Calculated properties

Crystal & Space group & System & Functional & Remark & Surface energy σ [J m⁻²] \\
\hline
ordered Sr$_{0.8}$Ca$_{0.2}$O & I4/m & (110)-oriented surface, d$_{slab}$ = 16.9 Å & r2SCAN+D4 & - & 1.1 \\
GaPdSc & P$\bar{6}$m2 & (11$\bar{2}$0)-oriented surface, d$_{slab}$ = 13.1 Å & r2SCAN+SOC & doubtful: it includes the strain energy of another functional's geometry & 1.6 \\
CaS$_3$Sn$_2$ & I4/mmm & (110)-oriented surface, d$_{slab}$ = 8.6 Å & optPBE-vdW & doubtful: it includes the strain energy of another functional's geometry & 0.4 \\
InMg$_5$ & R32 & (10$\bar{1}$0)-oriented surface, d$_{slab}$ = 6.3 Å & r²SCAN & - & 0.8 \\
Au3Al2 & R-3m & (0001) surface, 10.3 Å film & LDA & doubtful: it includes the strain energy of another functional's geometry & 1.3 \\
MoO$_2$Sc & R$\bar{3}$m & (11$\bar{2}$0)-oriented surface, d$_{slab}$ = 9.1 Å & vdW-DF-cx & doubtful: it includes the strain energy of another functional's geometry & 0.9 \\
CrRh & P4/mmm & (110)-oriented surface, d$_{slab}$ = 9.2 Å & LDA & doubtful: it includes the strain energy of another functional's geometry & 4.4 \\
CuMg$_5$ & P$\bar{6}$2m & (10$\bar{1}$0)-oriented surface, d$_{slab}$ = 9.2 Å & LDA & doubtful: it includes the strain energy of another functional's geometry & 0.9 \\
Ag$_2$Au$_3$In & Pmmn & (100)-oriented surface, d$_{slab}$ = 9.6 Å & HSE & doubtful: it includes the strain energy of another functional's geometry & 0.7 \\
ZrTiNb2N4 & P3m1 & (11-20) surface, 4.5 Å film & PET-OMat-S (machine-learned potential) & - & 2.2 \\
Ru$_6$Ti$_5$W & Immm & (001)-oriented surface, d$_{slab}$ = 6.5 Å & LDA & doubtful: it includes the strain energy of another functional's geometry & 2.9 \\
O$_3$SnTi & P2$_1$/m & (010)-oriented surface, d$_{slab}$ = 3.7 Å & r²SCAN & - & 0.4 \\
Pb$_3$SSn$_2$Te$_4$ & R3m & (11$\bar{2}$0)-oriented surface, d$_{slab}$ = 4.4 Å & GGA-PBEsol & - & 0.2 \\
GeK$_2$MgS$_4$ & C2 & (100)-oriented surface, d$_{slab}$ = 7.1 Å & HISS+SOC & doubtful: it includes the strain energy of another functional's geometry & 0.2 \\
AlFe$_5$Si$_4$ & P4/mmm & (101)-oriented surface, d$_{slab}$ = 10.8 Å & GGA-PBEsol & - & 3.2 \\
Fe$_7$Ni$_2$ & P$\bar{3}$m1 & (0001)-oriented surface, d$_{slab}$ = 21.9 Å & EAM (force field) & - & 2.1 \\
Ti5Cu & Cmmm & (100) surface, 8.0 Å film & HSE & doubtful: it includes the strain energy of another functional's geometry & 1.8 \\
TiAl3-type Ni$_3$Ta & - & (100)-oriented surface, d$_{slab}$ = 5.4 Å & SevenNet-l3i5 (machine-learned potential) & - & 2.0 \\
Au$_3$Sn$_4$ & C2/m & (100)-oriented surface, d$_{slab}$ = 11.3 Å & r²SCAN & - & 0.7 \\
AgAl$_3$Ge$_2$Sc$_3$ & P$\bar{6}$2m & (10$\bar{1}$0)-oriented surface, d$_{slab}$ = 11.7 Å & LDA & doubtful: it includes the strain energy of another functional's geometry & 1.4 \\
gamma-CuI & F-43m & (110) surface, 8.4 Å film & PET-MAD-S 1.6 (machine-learned potential) & - & 0.2 \\
VCo4Al5 & P4/mmm & (101) surface, 8.3 Å film & r²SCAN & doubtful & 2.5 \\
Ru2PtGa3 & Cmmm & (100) surface, 8.4 Å film & WC & doubtful: it includes the strain energy of another functional's geometry & 1.9 \\
MgZnO2 & P-4m2 & (100) surface, 11.3 Å film & GGA-PBEsol & - & 1.2 \\